Simulation summary

| formula | space group | system | theory | remark | result |
|---|---|---|---|---|---|
| rhombohedral LaPt₄CuGa₂ | No. 166 | - | DFT (LDA) | - | density of states N(E) averaged over approximately EF ± 0.4 eV 0.412 states/eV per atom |
| trigonal MgCd₃SeTe₃ | No. 156 | - | DFT-PBEsol | - | calculated maximum bandgap in the neighbourhood of the Fermi energy 0.539 eV; calculated E_LUMO − E_HOMO 0.539 eV |
| tetragonal BaNiSi(100) surface | No. 129 | film 12.0 angstroms in thickness | optB88-vdW | - | E_vac − EF 2.3 eV |
| monoclinic Sn₂Te₅(100) surface | No. 12 | film 17.5 angstroms in thickness | DFT-HSE06 | - | calculated energy gap 1.2 eV |
| triclinic K₂HZnSbS₄ | No. 2 | barium atom occupying a potassium lattice site (9-fold site), sublattice concentration 1/8 | DFT-r2SCAN | - | lattice parameter a 7.091 Å; unit-cell parameter b 7.320 Å; length of lattice vector c 8.704 Å; mean distance between the dopant and its 9 nearest neighbours 3.352 Å; relative variation of the volume per atom -1.064 % |
| Ta3IrRu3Al | I4mm | - | DFT-PBEsol | doubtful: the cell and its end members may not have kept one structure | energy of mixing ΔE_mix (reference states: Ta₃Ru₄Al and Ta₃Ir₄Al, both in space group P4/mmm) 32.13 meV per atom |
| Hf₂Pt₂S₃Se₅ | - | neutral selenium vacancy (site 3 of 3) in a sheet, supercell size: 36 atoms, reference: pure elements | WC | doubtful: it includes the strain energy of another functional's geometry | defect formation enthalpy ΔHf 1.5 eV |
| tetragonal In₂Ga₃As₄Sb(100) surface | No. 119 | film 8.4 angstroms in thickness | DFT (LDA) | - | CBM depth below vacuum 4.1 eV |
| tetragonal Fe₂Co | No. 139 | - | DFT-PBEsol | - | atomic volume 11 Å³/atom |
| tetragonal ZrCuAl₂ | No. 123 | zinc atom occupying an aluminum lattice site, sublattice concentration 1/16 | PET-OMAD-S (machine-learned potential) | - | ΔE_sub 0.6 eV |
| cubic Cs₂LuAgCl₆ | No. 225 | - | DFT-HSE06 | - | calculated maximum bandgap in the neighbourhood of the Fermi energy 5.191 eV; calculated E_LUMO − E_HOMO 5.191 eV |
| tetragonal YRuSb₂(101) surface | No. 129 | film 11.8 angstroms in thickness | DFT-PBEsol | - | surface energy 1.1 J m⁻² |
| tetragonal LaIrAl₆ | No. 123 | zinc atom occupying an aluminum lattice site (9-fold site), sublattice concentration 1/24 | TM | doubtful: it includes the strain energy of another functional's geometry | ΔE_sub 0.6 eV |
| trigonal In₃AlSb₄(112̄0) surface | No. 156 | film 9.1 angstroms in thickness | DFT-HSE06 | - | surface energy 0.4 J m⁻² |
| Heusler MnCo₂Si | - | gold atom occupying a manganese lattice site, sublattice concentration 1/8 | DFT-r2SCAN | - | density of states N(E) averaged over approximately EF ± 0.4 eV 0.293 states/eV per atom; total spin magnetic moment of the cell 40 Bohr magnetons; maximum local spin moment 3.273 Bohr magnetons |
| monoclinic MgZnSe₂ | No. 8 | neutral magnesium-on-zinc antisite defect (site 3 of 3), supercell size: 24 atoms, reference: pure elements | DFT-PBEsol | doubtful: it relaxed to a cell whose proportions differ from the given one's by over 8% | defect formation enthalpy ΔHf -1.1 eV |
| orthorhombic WMoSeTe₃ | No. 31 | - | SCAN | doubtful | hole eff. mass (directional harmonic avg.) 1.743 mₑ |
| triclinic Pd₈Si₂S | No. 2 | neutral palladium-on-silicon antisite defect, 33-atom simulation cell | DFT-PBEsol | doubtful: it relaxed to a cell whose proportions differ from the given one's by over 8% | density of states N(E) averaged over approximately EF ± 0.4 eV 0.512 states/eV per atom |
| trigonal La₉Co₂Sn₃ | No. 164 | neutral tin vacancy (site 1 of 2), supercell size: 28 atoms, reference: pure elements | DFT-r2SCAN | - | defect formation enthalpy ΔHf 3.9 eV |
| tetragonal La₂Pd₂Pb | No. 127 | tin atom occupying a lead lattice site, sublattice concentration 1/6 | HSEsol | - | density of states N(E) averaged over approximately EF ± 0.4 eV 0.472 states/eV per atom |
| hexagonal AgCuO₂ | No. 194 | neutral oxygen vacancy, supercell size: 32 atoms, reference: pure elements | r²SCAN+rVV10 | doubtful: it includes the strain energy of another functional's geometry | defect formation enthalpy ΔHf 2.0 eV |
| hexagonal Zr₃C₂Sn | No. 194 | neutral carbon vacancy, 36-atom simulation cell | SG4 | - | density of states N(E) averaged over approximately EF ± 0.4 eV 0.367 states/eV per atom |
| rhombohedral In₆Sn₇(101̄1) surface | No. 166 | film 10.9 angstroms in thickness | WC | doubtful: the cells may differ in a second way, such as a distortion that only some of them made, so their differences needn't come from the stated change | E_vac − EF 4.0 eV |
| orthorhombic K₂MgH₃F(100) surface | No. 71 | film 9.9 angstroms in thickness | DFT-PBEsol | - | CBM depth below vacuum 0.9 eV |
| Ti₂GaGe₃ | - | (010) slab, around 11 Å in thickness, indices relative to the ordered structure's axes, outermost Ti exchanged for Zr | PBEsol+DMFT | - | calculated energy gap 0.0 eV |
| hexagonal scandium monotelluride | No. 194 | tantalum atom occupying a scandium lattice site, sublattice concentration 1/16 | PET-OMAD-S (machine-learned potential) | - | ΔE_sub 3.3 eV |
| hexagonal CaMg₆Zn₆ | No. 191 | neutral magnesium vacancy (12-fold site), 39-atom simulation cell | DFT-PBEsol | - | density of states N(E) averaged over approximately EF ± 0.4 eV 0.355 states/eV per atom |
| Rb2ZrClBr5 | I4mm | neutral Cl vacancy, 36-atom cell | DD-PBE0 | - | calculated maximum bandgap in the neighbourhood of the Fermi energy 3.062 eV; total spin magnetic moment of the cell 1 Bohr magnetons; maximum local spin moment 0.677 Bohr magnetons |
| SrTeF6 | C2/m | (100) surface, 4.5 Å film | DFT-HSE06 | - | calculated Eg (direct) 5.070 eV |
| tetragonal Mo₂Ni₁₁PdZn₂ | No. 139 | - | DFT-PBEsol | - | calculated energy gap 0.0 eV |
| RbScHgBr6 | P312 | (11-20) surface, 7.1 Å film | DFT-PBEsol | - | CBM depth below vacuum 4.4 eV |
| orthorhombic CaLa₃Te₄ | No. 65 | neutral calcium interstitial, supercell size: 32 atoms, reference: pure elements | r²SCAN+SOC | doubtful: it includes the strain energy of another functional's geometry | defect formation enthalpy ΔHf 2.9 eV |